* amorphous multicomponent oxide with In, Ga and Zn cations in a mole ratio of 2:1:3, O atom (bonded to 1 In, 1 Ga and 2 Zn; 2.86 Å from the defect) at interstitial H (charge -1; as H on metal; nearest metals In at 1.8 Å, Ga at 1.9 Å, Zn at 2.5 Å, Zn at 3.2 Å and In at 3.3 Å): LAK on r2SCAN geometries (remark: such values missed their lab check; a learned potential made the glass; usually not the lowest form at this charge; includes a lasting rearrangement of the glass) ¹⁷O quadrupolar coupling constant C_Q -2.32 MHz
* amorphous ternary oxide containing indium and gallium in a mole ratio of 2 to 1, O atom (bonded to 3 In and 1 Ga; 3.97 Å from the defect) at an O vacancy holding two H (charge 0; as two H on metals; the missing O was bonded to 2 In and 2 Ga; nearest metals In at 1.9 Å, Ga at 2.1 Å, In at 2.1 Å, Ga at 2.9 Å and Ga at 3.4 Å): r2SCAN meta-GGA (remark: such values missed their lab check; a learned potential made the glass; includes a lasting rearrangement of the glass; the sign means little, as η is near 1) ¹⁷O quadrupolar coupling constant C_Q -1.57 MHz, η (EFG) 0.92
* amorphous ternary oxide containing indium and zinc in a mole ratio of 2 to 1, O atom (bonded to 4 In; 2.87 Å from the defect) at an O vacancy holding two H (charge +2; as one H on metal and a hydroxyl; the missing O was bonded to 1 In and 2 Zn; nearest metals Zn at 1.7 Å, In at 2.1 Å, Zn at 2.5 Å, In at 3.4 Å and In at 3.5 Å): LAK on r2SCAN geometries (remark: such values missed their lab check; a learned potential made the glass) ¹⁷O quadrupolar coupling constant C_Q 1.45 MHz
* amorphous ternary oxide containing indium and gallium in a mole ratio of 3 to 1, O atom (bonded to 3 In and 1 Ga; 2.90 Å from the defect) at an O vacancy holding two H (charge 0; as two H on metals; the missing O was bonded to 4 In; nearest metals In at 2.2 Å, In at 2.2 Å, In at 2.2 Å, In at 2.4 Å and In at 3.7 Å): r2SCAN meta-GGA (remark: such values missed their lab check; a learned potential made the glass) ¹⁷O quadrupolar coupling constant C_Q -1.72 MHz, η (EFG) 0.53
* amorphous ternary oxide containing indium and gallium in a mole ratio of 1 to 2, O atom (bonded to 2 In and 1 Ga; 3.19 Å from the defect) at an O vacancy (charge 0; the missing O was bonded to 3 In and 1 Ga; nearest metals In at 1.7 Å, Ga at 2.1 Å, In at 2.3 Å, In at 2.4 Å and Ga at 3.0 Å): LAK on r2SCAN geometries (remark: such values missed their lab check; a learned potential made the glass) ¹⁷O quadrupolar coupling constant C_Q 4.08 MHz
* amorphous ternary oxide containing gallium and zinc in a mole ratio of 5 to 1, O atom (bonded to 3 Ga; 2.08 Å from the defect) at an O vacancy (charge 0; the missing O was bonded to 3 Ga; nearest metals Ga at 1.6 Å, Ga at 1.7 Å, Ga at 2.1 Å, Zn at 2.8 Å and Ga at 3.0 Å): HSE06 on r2SCAN geometries (remark: such values missed their lab check; a learned potential made the glass) ¹⁷O quadrupolar coupling constant C_Q 5.24 MHz
* amorphous multicomponent oxide with In, Ga and Zn cations in a mole ratio of 2:1:1, O atom (bonded to 1 In and 2 Ga; 3.66 Å from the defect) at an O vacancy with one H 3.7 Å away (charge -1; as H on metal; the missing O was bonded to 1 In, 1 Ga and 1 Zn; the metals nearest to the vacant site are In at 2.2 Å, In at 2.6 Å, Ga at 3.3 Å, Zn at 3.6 Å and Ga at 3.8 Å): r2SCAN meta-GGA (remark: such values missed their lab check; a learned potential made the glass; it may ionize in a larger cell; metals trap two of the electrons, and in HSE06 such forms are almost never as stable as charge +1; includes a lasting rearrangement of the glass) ¹⁷O quadrupolar coupling constant C_Q 5.46 MHz, η (EFG) 0.82
* amorphous ternary oxide containing gallium and zinc in a mole ratio of 1 to 5, O atom (bonded to 4 Zn; 3.03 Å from the defect) at interstitial H (charge +1; as a hydroxyl; nearest metals Zn at 2.4 Å, Zn at 2.4 Å, Zn at 2.5 Å, Zn at 2.5 Å and Zn at 2.7 Å): HSE06 on r2SCAN geometries (remark: such values missed their lab check; a learned potential made the glass) ¹⁷O quadrupolar coupling constant C_Q 2.62 MHz
* amorphous In-Ga oxide (In:Ga = 1:5), O atom (bonded to 1 In and 2 Ga; 2.89 Å from the defect) at an O vacancy (charge 0; the missing O was bonded to 3 Ga; nearest metals Ga at 1.4 Å, Ga at 1.6 Å, Ga at 2.8 Å, Ga at 3.2 Å and Ga at 3.4 Å): LAK on r2SCAN geometries (remark: such values missed their lab check; a learned potential made the glass; the sign means little, as η is near 1) ¹⁷O quadrupolar coupling constant C_Q 4.40 MHz
* amorphous multicomponent oxide with In, Ga and Zn cations in a mole ratio of 4:1:1, O atom (bonded to 3 In and 1 Ga; 2.98 Å from the defect) at interstitial H (charge -1; as a hydroxyl; nearest metals In at 2.5 Å, In at 2.5 Å, Zn at 2.5 Å, In at 2.8 Å and In at 3.0 Å): LAK on r2SCAN geometries (remark: such values missed their lab check; a learned potential made the glass; metals trap two of the electrons, and in HSE06 such forms are almost never as stable as charge +1; includes a lasting rearrangement of the glass) ¹⁷O quadrupolar coupling constant C_Q -2.15 MHz
* amorphous multicomponent oxide with In, Ga and Zn cations in a mole ratio of 3:1:1, O atom (bonded to 4 In; 3.39 Å from the defect) at an O vacancy (charge 0; the missing O was bonded to 3 In; nearest metals In at 1.7 Å, In at 1.9 Å, In at 2.0 Å, In at 3.6 Å and Zn at 3.7 Å): LAK on r2SCAN geometries (remark: such values missed their lab check; a learned potential made the glass) ¹⁷O quadrupolar coupling constant C_Q -1.37 MHz
* a-InGaZnO4 obtained at a quenching rate of 3 K ps⁻¹, O atom (bonded to 1 In, 1 Ga and 1 Zn; 2.50 Å from the defect) at an O vacancy (charge +2; the missing O was bonded to 1 In, 1 Ga and 1 Zn; nearest metals In at 2.1 Å, Ga at 2.4 Å, Zn at 2.7 Å, Ga at 3.6 Å and Ga at 3.7 Å): r2SCAN meta-GGA (remark: such values missed their lab check; a learned potential made the glass; includes a lasting rearrangement of the glass) ¹⁷O quadrupolar coupling constant C_Q 5.14 MHz, η (EFG) 0.46
* amorphous multicomponent oxide with In, Ga and Zn cations in a mole ratio of 1:2:1, O atom (bonded to 1 In and 3 Zn; 3.64 Å from the defect) at interstitial H (charge -1; as H on metal; nearest metals Zn at 1.7 Å, Ga at 1.9 Å, Zn at 2.4 Å, Ga at 2.5 Å and In at 3.4 Å): LAK on r2SCAN geometries (remark: such values missed their lab check; a learned potential made the glass; usually not the lowest form at this charge) ¹⁷O quadrupolar coupling constant C_Q -2.28 MHz
* amorphous ternary oxide containing gallium and zinc in a mole ratio of 2 to 1, O atom (bonded to 3 Ga; 2.79 Å from the defect) (the higher in coupling of 2 such) at an O vacancy with two H 3.4 and 5.8 Å away (charge +2; as one H on metal and a hydroxyl; the missing O was bonded to 2 Ga and 1 Zn; the metals nearest to the vacant site are Ga at 1.7 Å, Ga at 2.0 Å, Zn at 2.2 Å, Ga at 3.3 Å and Zn at 3.4 Å): r2SCAN meta-GGA (remark: such values missed their lab check; a learned potential made the glass; includes a lasting rearrangement of the glass) ¹⁷O quadrupolar coupling constant C_Q 6.43 MHz, η (EFG) 0.07
* amorphous multicomponent oxide with In, Ga and Zn cations in a mole ratio of 1:4:1, O atom (bonded to 3 Ga; 2.36 Å from the defect) at an O vacancy holding two H (charge +2; as one H on metal and a hydroxyl; the missing O was bonded to 3 Ga and 1 Zn; nearest metals Ga at 1.8 Å, Ga at 2.0 Å, Ga at 2.4 Å, Zn at 2.7 Å and Ga at 3.5 Å): HSE06 on r2SCAN geometries (remark: such values missed their lab check; a learned potential made the glass) ¹⁷O quadrupolar coupling constant C_Q 6.57 MHz
* amorphous multicomponent oxide with In, Ga and Zn cations in a mole ratio of 2:1:2, O atom (bonded to 1 In, 1 Ga and 1 Zn; 3.49 Å from the defect) at an O vacancy (charge +2; the missing O was bonded to 3 In and 1 Zn; nearest metals Zn at 2.0 Å, In at 2.2 Å, In at 2.6 Å, Zn at 2.8 Å and In at 3.2 Å): r2SCAN meta-GGA (remark: such values missed their lab check; a learned potential made the glass) ¹⁷O quadrupolar coupling constant C_Q 4.82 MHz, η (EFG) 0.55
* amorphous multicomponent oxide with In, Ga and Zn cations in a mole ratio of 1:3:6, O atom (bonded to 1 In, 1 Ga and 2 Zn; 3.52 Å from the defect) at interstitial H (charge -1; as a hydroxyl; nearest metals Ga at 2.3 Å, Zn at 2.3 Å, Zn at 2.6 Å, Zn at 2.7 Å and Zn at 2.8 Å): HSE06 on r2SCAN geometries (remark: such values missed their lab check; a learned potential made the glass; metals trap two of the electrons, and in HSE06 such forms are almost never as stable as charge +1) ¹⁷O quadrupolar coupling constant C_Q 1.59 MHz
* amorphous In-Ga-Zn oxide (In:Ga:Zn = 2:3:1), O atom (bonded to 2 Ga and 2 Zn; 2.92 Å from the defect) at interstitial H (charge -1; as H on metal; nearest metals Ga at 1.9 Å, In at 1.9 Å, Ga at 3.0 Å, Ga at 3.2 Å and Ga at 3.3 Å): LAK on r2SCAN geometries (remark: such values missed their lab check; a learned potential made the glass; usually not the lowest form at this charge) ¹⁷O quadrupolar coupling constant C_Q 3.02 MHz
* amorphous multicomponent oxide with In, Ga and Zn cations in a mole ratio of 3:2:1, O atom (bonded to 2 In, 1 Ga and 1 Zn at 1.84 to 2.20 Å), pristine structure from quench run 5: HSE06 on r2SCAN geometries (remark: such values missed their lab check; a learned potential made the glass) ¹⁷O quadrupolar coupling constant C_Q 2.53 MHz
* amorphous In-Ga-Zn oxide (In:Ga:Zn = 1:3:2), O atom (bonded to 1 In and 2 Ga; 2.72 Å from the defect) at an O vacancy holding two H (charge 0; as two H on metals; the missing O was bonded to 2 Ga and 2 Zn; nearest metals Zn at 1.9 Å, Ga at 2.0 Å, Ga at 2.1 Å, Zn at 2.4 Å and Zn at 3.4 Å): LAK on r2SCAN geometries (remark: such values missed their lab check; a learned potential made the glass) ¹⁷O quadrupolar coupling constant C_Q 5.10 MHz
* amorphous ternary oxide containing indium and zinc in a mole ratio of 5 to 1, O atom (bonded to 4 In; 3.14 Å from the defect) at an O vacancy (charge 0; the missing O was bonded to 2 In and 1 Zn; nearest metals Zn at 1.7 Å, In at 2.1 Å, In at 2.5 Å, Zn at 2.7 Å and In at 3.0 Å): r2SCAN meta-GGA (remark: such values missed their lab check; a learned potential made the glass; it may ionize in a larger cell) ¹⁷O quadrupolar coupling constant C_Q 3.54 MHz, η (EFG) 0.13
* amorphous ternary oxide containing indium and zinc in a mole ratio of 1 to 2, O atom (bonded to 3 In and 1 Zn at 1.92 to 2.48 Å), pristine structure from quench run 5: HSE06 on r2SCAN geometries (remark: such values missed their lab check; a learned potential made the glass) ¹⁷O quadrupolar coupling constant C_Q -2.02 MHz
* amorphous ternary oxide containing indium and zinc in a mole ratio of 1 to 3, O atom (bonded to 1 In and 2 Zn; 1.86 Å from the defect) at an O vacancy holding two H (charge +2; as one H on metal and a hydroxyl; the missing O was bonded to 4 Zn; nearest metals Zn at 1.9 Å, Zn at 1.9 Å, Zn at 2.1 Å, Zn at 3.2 Å and Zn at 3.4 Å): LAK on r2SCAN geometries (remark: such values missed their lab check; a learned potential made the glass) ¹⁷O quadrupolar coupling constant C_Q 3.96 MHz
* amorphous In-Ga-Zn oxide (In:Ga:Zn = 5:1:3), O atom (bonded to 1 Ga and 3 Zn; 3.58 Å from the defect) at interstitial H (charge -1; as H on metal; nearest metals Zn at 1.7 Å, In at 1.9 Å, In at 2.7 Å, In at 3.3 Å and Ga at 3.3 Å): LAK on r2SCAN geometries (remark: such values missed their lab check; a learned potential made the glass; usually not the lowest form at this charge; the sign means little, as η is near 1) ¹⁷O quadrupolar coupling constant C_Q 2.70 MHz